First-principles data

## Ta₂Ti₂C₃ (#12), constrained to the Cr₂Ta₂C₃ lattice
DFT (PBEsol) results
calculated band gap: 0.0 eV

## Al₂YSc₂N₅ (#160)
HISS results
calculated band gap: 1.7 eV

## InSbSe₃ (#36)
rVV10 results
calculated band gap: 0.2 eV
experiment: InSbSe3 (α, orthorhombic): band gap 1.1 eV

## Nb₄TiTaSi₄ (#83)
HSE06 hybrid DFT results
calculated band gap: 0.0 eV

## TiZn2Si (P4/mmm), -2% biaxial strain in the (001) plane
HSEsol results
calculated band gap: 0.0 eV

## ordered AlP₀.₅As₀.₅ (#122)
HSE06 hybrid DFT results
calculated band gap: 2.2 eV

## SrCaCdI6 (P312)
PBE0 results
calculated band gap: 4.2 eV

## Cd₃MgS₂Te₂ (#38)
HSE12 results
calculated band gap: 1.9 eV